Task: estimate the DFT-r2SCAN result for the (10-16) surface of Zr3S2 (space group P63/mmc).
Answer: E$_{surf}$ 1.74 J/m²

Q: What does r²SCAN+U give for SrCu$_{2}$O$_{2}$ (space group I4$_{1}$/amd)?
A: The bulk modulus B is 84 GPa.

Task: estimate the Meep, on r²SCAN with the gap of HSE06 result for MgHfN$_{2}$ (space group I4$_{1}$/amd).
Answer: extinction ratio of the wire grid at 193 nm 36.8 dB and 193 nm transmittance as a wire-grid polarizer 24 %

Task: estimate the DFT-r2SCAN result for NpB$_{12}$ (neptunium dodecaboride) (space group Fm-3m).
Answer: E$_{f}$ -0.26 eV atom⁻¹